Simulation summary

Task: estimate the HSE06 hybrid DFT result for N substituting for O next to Mg substituting for Al (N(O)–Mg(Al)) in theta-aluminum oxide (No. 12) (remark: Mg_Al–N_O(+3) has rearranged away from the named sites; the host may rearrange around Mg_Al–N_O(+3)).
Answer: pair binding energy (positive = bound) for (Mg(Al)-N(O))³⁺ formed from Mg(Al)⁰ + N(O)³⁺ 1.40 eV

Task: estimate the r2SCAN meta-GGA result for Si substituting for Ga next to C substituting for N (Si(Ga)–C(N)) in wurtzite gallium(III) nitride (No. 186).
Answer: pair binding energy (positive = bound) for (C(N)-Si(Ga))⁺ formed from C(N)⁰ + Si(Ga)⁺ 0.21 eV and pair binding energy (positive = bound) for (C(N)-Si(Ga))⁰ formed from C(N)⁻ + Si(Ga)⁺ 0.74 eV

Q: What does HSE06 hybrid DFT give for a vacant Ga site next to Te substituting for P (Va(Ga)–Te(P)) in zincblende gallium(III) phosphide (remark: v_Ga can rearrange into a lower defect)?
A: The pair binding energy (positive = bound) for (Te(P)-Va(Ga))⁺ formed from Te(P)⁺ + Va(Ga)⁰ is 0.98 eV, the pair binding energy (positive = bound) for (Te(P)-Va(Ga))⁰ formed from Te(P)⁺ + Va(Ga)⁻ is 1.33 eV, the pair binding energy (positive = bound) for (Te(P)-Va(Ga))⁻ formed from Te(P)⁺ + Va(Ga)²⁻ is 1.61 eV and the pair binding energy (positive = bound) for (Te(P)-Va(Ga))²⁻ formed from Te(P)⁺ + Va(Ga)³⁻ is 1.90 eV.

Q: What does PBE0 give for Mg on Sc's site next to a vacancy of Sc in cubic Sc2O3 (Ia-3) (remark: Mg_Sc–v_Sc(+1) can rearrange into a lower defect; the host may rearrange around Mg_Sc–v_Sc(+1); the host may rearrange around v_Sc(+1))?
A: The pair binding energy (positive = bound) for (Mg(Sc)-Va(Sc))⁺ formed from Mg(Sc)⁰ + Va(Sc)⁺ is 0.97 eV.

Q: What does HSE06 hybrid DFT give for Ta substituting for Hf next to Si substituting for Hf (Ta(Hf)–Si(Hf)) in ferroelectric orthorhombic hafnia (remark: some electrons of Si_Hf–Ta_Hf(-7) may be the host's own; Si_Hf–Ta_Hf(-7) may not be converged; some electrons of Ta_Hf(-5) may be the host's own; Ta_Hf(-5) may not be converged)?
A: The pair binding energy (positive = bound) for (Si(Hf)-Ta(Hf))⁷⁻ formed from Si(Hf)²⁻ + Ta(Hf)⁵⁻ is -0.83 eV.

Task: estimate the PBE0 result for Hf substituting for Si next to C substituting for O (Hf(Si)–C(O)) in alpha-quartz silicon dioxide (remark: C_O–Hf_Si(-2) has rearranged away from the named sites).
Answer: pair binding energy (positive = bound) for (C(O)-Hf(Si))²⁻ formed from C(O)²⁻ + Hf(Si)⁰ 1.29 eV

Q: What does HSE06 hybrid DFT give for an O interstitial next to Sn substituting for Ga (O(i)–Sn(Ga)) in monoclinic gallium(III) oxide (remark: Sn_Ga–O_i(+1) is lower with its parts further apart)?
A: The pair binding energy (positive = bound) for EF at midgap is -0.08 eV.

Q: What does r2SCAN meta-GGA give for N on O's site next to a vacancy of O in HfSiO4 (I41/amd) (remark: the host may rearrange around N_O–v_O(+6); N_O–v_O(+6) may not be converged)?
A: The pair binding energy (positive = bound) for (N(O)-Va(O))⁶⁺ formed from N(O)⁴⁺ + Va(O)²⁺ is -1.50 eV.

Q: What does HSE06 hybrid DFT give for an O interstitial next to H in an interstitial position (O(i)–H(i)) in hexagonal lanthana (No. 164) (remark: the host may rearrange around H_i–O_i(-3); H_i–O_i(-3) may not be converged)?
A: The pair binding energy (positive = bound) for (H(i)-O(i))³⁻ formed from H(i)⁻ + O(i)²⁻ is 0.22 eV.

Task: estimate the HSE06 hybrid DFT result for a vacant Te site next to As substituting for Te (Va(Te)–As(Te)) in cubic cadmium telluride (remark: the host may rearrange around As_Te–v_Te(-1)).
Answer: pair binding energy (positive = bound) for (As(Te)-Va(Te))⁻ formed from As(Te)⁻ + Va(Te)⁰ 0.19 eV

Task: estimate the r2SCAN meta-GGA result for W substituting for In next to F substituting for O (W(In)–F(O)) in monoclinic InGaZnO4 (IGZO) (No. 10) (alloy with ordered site occupancy).
Answer: pair binding energy (positive = bound) for (F(O)-W(In))³⁺ formed from F(O)⁺ + W(In)²⁺ -0.57 eV and pair binding energy (positive = bound) for (F(O)-W(In))²⁺ formed from F(O)⁺ + W(In)⁺ -0.34 eV

Task: estimate the PBE0 result for Ge substituting for In next to Ge substituting for In (Ge(In)–Ge(In)) in bixbyite indium(III) oxide.
Answer: pair binding energy (positive = bound) for (Ge(In)-Ge(In))²⁺ formed from Ge(In)⁺ + Ge(In)⁺ -0.49 eV